Calculated properties

Within r²SCAN+rVV10, SiH$_{2}$I$_{2}$ adsorbed on the clean, buckled-dimer Si(100)-p(2×2) surface (coverage 0.85 per nm², reacted: split into SiH2I (on Si) and I (on Si), 1 I-Si bond opened) (remark: this method missed its lab check; other products may be lower) is found to have a reactive adsorption energy from the gas (negative if exothermic) of -3.01 eV.

SiH4 adsorbed on bare θ-TaN(0001), ending in Ta (coverage 1.12 per nm², reacted: split into SiH3 (on Ta) and H (on Ta), 1 Si-H bond opened) was studied in rev-vdW-DF2 (remark: the same calculation in r2SCAN+rVV10 missed its lab check; the surface is metastable, as it has a lower form; other products may be lower), where its reactive adsorption energy from the gas (negative if exothermic) equals -3.85 eV.

H$_{2}$O$_{2}$(ads) on clean Mo(110) (coverage 0.89 per nm², reacted: split into 2 × OH (on Mo), 1 O-O bond opened) was studied in rev-vdW-DF2 (remark: the same calculation in r2SCAN+rVV10 missed its lab check), where its reactive adsorption energy from the gas (negative if exothermic) equals -6.29 eV.

Within vdW-DF2, Cl2 adsorbed on bare Ta(110) (coverage 0.81 per nm², reacted: split into 2 × Cl (on Ta), 1 Cl-Cl bond opened) (remark: the same calculation in r2SCAN+rVV10 missed its lab check) is found to have a reactive adsorption energy from the gas (negative if exothermic) of -6.13 eV.

COS adsorbed on Ru(0001)-(2×2)-O with 0.25 ML O in hcp hollows (coverage 0.99 per nm², reacted: split into CO (on Ru) and S (on Ru), 1 S-C bond opened) was studied in r²SCAN+rVV10 (remark: not checked against measurements; other products may be lower), where its reactive adsorption energy from the gas (negative if exothermic) equals -3.81 eV.

AlMe2(OiPr) adsorbed on bare RuAl(110) (coverage 1.00 per nm², reacted: split into AlC4H10O (on Al and Ru) and CH3 (on Ru), 1 Al-C bond opened) was studied in vdW-DF2 (remark: the same calculation in r2SCAN+rVV10 missed its lab check; counts from the monomer, though the vapour can be largely dimers; other products may be lower), where its reactive adsorption energy from the gas (negative if exothermic) equals -1.39 eV.

SiMe2Cl2 adsorbed on bare α-Al2O3(0001) (coverage 0.73 per nm², reacted: split into SiC2H6Cl (on O) and Cl (on Al), 1 Si-Cl bond opened) was studied in r²SCAN+rVV10 (remark: not checked against measurements; other products may be lower), where its reactive adsorption energy from the gas (negative if exothermic) equals -2.11 eV.

GaMe3 adsorbed on hydroxylated bixbyite In2O3(111), with 3.4 bridging OH per nm² (coverage 0.56 per nm², reacted: split into GaC2H6 (on O) and CH3 (on O), 1 Ga-C bond opened) was studied in RPBE-D3//r²SCAN+rVV10 (remark: not checked against measurements; electrons probably enter the slab's conduction band, so it's sensitive to the cell and method; other products may be lower), where its reactive adsorption energy from the gas (negative if exothermic) equals -1.52 eV.

SiCl$_{4}$(ads) on clean Ir(111) (coverage 0.98 per nm², reacted: split into SiCl3 (on Ir) and Cl (on Ir), 1 Si-Cl bond opened) was studied in r²SCAN+rVV10 (remark: this method missed its lab check; other products may be lower), where its reactive adsorption energy from the gas (negative if exothermic) equals -2.10 eV.

Within rev-vdW-DF2//r²SCAN+rVV10, trimethylindium adsorbed on clean GaN(10$\bar{1}$0) (coverage 1.01 per nm², reacted: split into InCH3 (on Ga and N), CH3 (on N) and CH3 (on Ga), 2 In-C bonds opened) (remark: not checked against measurements; other products may be lower) is found to have a reactive adsorption energy from the gas (negative if exothermic) of -3.32 eV.

Within rev-vdW-DF2, HF(ads) on clean Ti(0001) (coverage 0.84 per nm², reacted: split into F (on Ti) and H (on Ti), 1 F-H bond opened) (remark: the same calculation in r2SCAN+rVV10 missed its lab check; the program warned about an electronic state) is found to have a reactive adsorption energy from the gas (negative if exothermic) of -3.92 eV.

Within r²SCAN+rVV10, Ge(100)-(2×1) with one Cl on each dimer atom and adsorbed O$_{2}$ (coverage 0.78 per nm², reacted: 2 of its O on 1 Ge, inserted into a surface bond, and in the surface 1 Ge-Ge bond opened) (remark: not checked against measurements; other products may be lower) is found to have a reactive adsorption energy from the gas (negative if exothermic) of -1.21 eV.

PCl$_{3}$(ads) on clean W(110) (coverage 0.88 per nm², reacted: split into P (on W) and 3 × Cl (on W), 3 P-Cl bonds opened) was studied in rev-vdW-DF2 (remark: the same calculation in r2SCAN+rVV10 missed its lab check; other products may be lower), where its reactive adsorption energy from the gas (negative if exothermic) equals -8.14 eV.

AlMe3 adsorbed on bare β-Si3N4(10-10) (coverage 0.76 per nm², reacted: split into AlCH3 (on N) and 2 × CH3 (on Si), 2 Al-C bonds opened) was studied in rev-vdW-DF2//r²SCAN+rVV10 (remark: not checked against measurements; counts from the monomer, though the vapour can be largely dimers), where its reactive adsorption energy from the gas (negative if exothermic) equals -7.85 eV.

the RuCp2/Co(0001) adsorption system with no coadsorbates (coverage 1.19 per nm², reacted: split into RuC10H9 (on Co) and H (on Co), 1 C-H bond opened) was studied in rev-vdW-DF2 (remark: the same calculation in r2SCAN+rVV10 missed its lab check; other products may be lower), where its reactive adsorption energy from the gas (negative if exothermic) equals -1.10 eV.

ZrCp(NMe2)3 adsorbed on hydroxylated wurtzite ZnO(10-10), with 3.0 terminal OH, 3.0 bridging OH and 3.0 H2O per nm² (coverage 0.75 per nm², reacted: ZrC11H24N3 (with H from the surface, on O)) was studied in ωB97M-V//r²SCAN+rVV10 (remark: not checked against measurements; other products may be lower), where its reactive adsorption energy from the gas (negative if exothermic) equals -1.83 eV.

Ga(NMe2)3 adsorbed on α-cristobalite SiO2(101) with 4.9 single silanols per nm² (coverage 0.61 per nm², reacted: GaC6H19N3 (with H from the surface, on O)) was studied in RPBE-D3//r²SCAN+rVV10 (remark: the same calculation in r2SCAN+rVV10 missed its lab check; counts from the monomer, though the vapour can be largely dimers; other products may be lower), where its reactive adsorption energy from the gas (negative if exothermic) equals -2.37 eV.

Within HSE06-D3//r²SCAN+rVV10, AlMe3 adsorbed on bare rutile GeO2(110) (coverage 0.93 per nm², reacted: split into AlCH3 (on O) and 2 × CH3 (on Ge), 2 Al-C bonds opened) (remark: not checked against measurements; depends on the slab's thickness; counts from the monomer, though the vapour can be largely dimers; other products may be lower) is found to have a reactive adsorption energy from the gas (negative if exothermic) of -3.92 eV.

Within RPBE-D3//r²SCAN+rVV10, GaCl3 adsorbed on Si0.5Ge0.5(100)-(2×1), with one H on each dimer atom (coverage 0.82 per nm², reacted: its Ga on 1 Ge, 1 of its Cl on 1 Si, inserted into a surface bond, and in the surface 1 Ge-Si bond opened) (remark: not checked against measurements; one random arrangement of the alloy; counts from the monomer, though the vapour can be largely dimers; other products may be lower) is found to have a reactive adsorption energy from the gas (negative if exothermic) of -0.87 eV.

SiHCl$_{3}$ adsorbed on OH-terminated amorphous InGaZnO$_{4}$ (6.9 OH nm⁻²) (coverage 0.86 per nm², reacted: split into SiHCl2 (on O) and Cl (on Ga), 1 Si-Cl bond opened) was studied in r²SCAN+rVV10 (remark: not checked against measurements; one small patch, and a learned potential made the glass; the surface is metastable, as it has a lower form; other products may be lower), where its reactive adsorption energy from the gas (negative if exothermic) equals -2.16 eV.

HCl adsorbed at the bare (010) face of β-Ga$_{2}$O$_{3}$ (coverage 0.73 per nm², reacted: split into Cl (on Ga) and H (on O), 1 Cl-H bond opened) was studied in rev-vdW-DF2//r²SCAN+rVV10 (remark: not checked against measurements; the surface is metastable, as it has a lower form; other products may be lower), where its reactive adsorption energy from the gas (negative if exothermic) equals -2.74 eV.

AlMe3 adsorbed on fluorinated rutile TiO2(110), with 5.2 terminal F and 5.2 bridging F per nm² (coverage 0.87 per nm², reacted: split into AlCH3 (on F and O) and C2H6 (unbound), 2 Al-C bonds opened and 1 C-C bond formed) was studied in RPBE-D3//r²SCAN+rVV10 (remark: not checked against measurements; depends on the slab's thickness; counts from the monomer, though the vapour can be largely dimers; the surface is metastable, as it has a lower form; other products may be lower), where its reactive adsorption energy from the gas (negative if exothermic) equals -4.40 eV.

BuPO3H2 adsorbed on hydroxylated monoclinic HfO2(-111), with 2.3 terminal OH and 2.3 bridging OH per nm² (coverage 0.76 per nm², reacted: split into C4H10PO3 (on Hf) and H (on O), 1 O-H bond opened) was studied in r²SCAN+rVV10 (remark: not checked against measurements; other products may be lower), where its reactive adsorption energy from the gas (negative if exothermic) equals -3.58 eV.

SiH$_{3}$(NiPr$_{2}$)(ads) on clean Rh(111) (coverage 1.01 per nm², reacted: split into SiC6H14N (on Rh) and 3 × H (on Rh), 3 Si-H bonds opened) was studied in vdW-DF2 (remark: the same calculation in r2SCAN+rVV10 missed its lab check; other products may be lower), where its reactive adsorption energy from the gas (negative if exothermic) equals -2.63 eV.

Within r²SCAN+rVV10, adsorbed HI on the hydroxylated ($\bar{1}$11) surface of monoclinic ZrO$_{2}$, with 4.5 bridging OH groups per nm² (coverage 0.75 per nm², reacted: split into I (on Zr) and H (on O), 1 I-H bond opened) (remark: not checked against measurements; other products may be lower) is found to have a reactive adsorption energy from the gas (negative if exothermic) of -1.90 eV.

SiHMe3 adsorbed on bare AlN(10-10) (coverage 1.08 per nm², reacted: split into SiC2H7 (on Al and N) and CH3 (on Al), 1 Si-C bond opened) was studied in r²SCAN+rVV10 (remark: not checked against measurements; other products may be lower), where its reactive adsorption energy from the gas (negative if exothermic) equals -2.80 eV.

HI adsorbed on a bare TiN(100) slab (coverage 0.86 per nm², reacted: split into I (on Ti) and H (on Ti), 1 I-H bond opened) was studied in RPBE (remark: the same calculation in r2SCAN+rVV10 missed its lab check; other products may be lower), where its reactive adsorption energy from the gas (negative if exothermic) equals -1.08 eV.

Within RPBE, HCl on Pt(111) bearing a (2×2) quarter layer of O at fcc sites (coverage 0.94 per nm², reacted: split into Cl (on Pt) and H (on O), 1 Cl-H bond opened) (remark: not checked against measurements; other products may be lower) is found to have a reactive adsorption energy from the gas (negative if exothermic) of -0.34 eV.

PH$_{3}$ adsorbate on a clean TiSi$_{2}$(001) substrate (C54 phase) (coverage 0.64 per nm², reacted: split into PH2 (on Si and Ti) and H (on Si and Ti), 1 P-H bond opened) was studied in r²SCAN+rVV10 (remark: not checked against measurements; the thin slab distorts; the surface is metastable, as it has a lower form; other products may be lower), where its reactive adsorption energy from the gas (negative if exothermic) equals -1.46 eV.

atomic N adsorbed on bare α-MoO3(010) (coverage 0.77 per nm², reacted: NO (with O from the surface, on Mo)) was studied in r²SCAN+rVV10 (remark: not checked against measurements; other products may be lower), where its reactive adsorption energy from the gas (negative if exothermic) equals -2.78 eV.